{"formula": "PbSe2Sn", "sg": "P4/mmm", "xc": "PET-OMAD-S (machine-learned potential)", "energy of mixing from PbSe and SnSe in the Fm-3m structure [meV/atom]": 4.163}
{"formula": "Pb3Se4Sn", "sg": "Pm-3m", "xc": "PBE0", "remark": "doubtful: it includes the strain energy of another functional's geometry", "energy of mixing from PbSe and SnSe in the Fm-3m structure [meV/atom]": 22.20}
{"formula": "PbSe4Sn3", "sg": "Pm-3m", "xc": "B3LYP", "remark": "doubtful: it includes the strain energy of another functional's geometry", "energy of mixing from PbSe and SnSe in the Fm-3m structure [meV/atom]": 1.857}